Simulation summary

With PET-MAD-S 1.6 (machine-learned potential), we obtain for CaPdAuAg in I-4m2 (remark: without LO-TO splitting) a highest Γ-point phonon frequency of 219 cm^-1.
With r²SCAN, we obtain for HfAgCu4 in F-43m an electronic DOS in a window of about ±0.2 eV centered on the Fermi energy of 0.504 states/eV per atom.
Calculations on Sc6Ga2O in Fm-3m with rev-vdW-DF2 yield an electronic DOS in a window of about ±0.2 eV centered on the Fermi energy of 1.037 states/eV per atom.
Calculations on Nb3Te2 in I4/mmm (biaxially strained by -1% in the (001) plane) with HSE06+D3(BJ) yield an electronic DOS in a window of about ±0.2 eV centered on the Fermi energy of 0.428 states/eV per atom, a strain energy of 4.583 meV per atom and an average in-plane normal stress (+ tensile, − compressive) of -3.505 GPa.